Simulation summary

Boltzmann equation in r2SCAN, with Mg's mass set to 112.4 run on Mg2CdZn2Se5 (space group Imm2), temperature: 300, grain: 20, mass of: Mg, mass: 112.4 finished: average lattice thermal conductivity at 300 K for a grain size of 20 nm (BTE, r2SCAN, atomic mass of one element modified) = 1.91 W m-1 K-1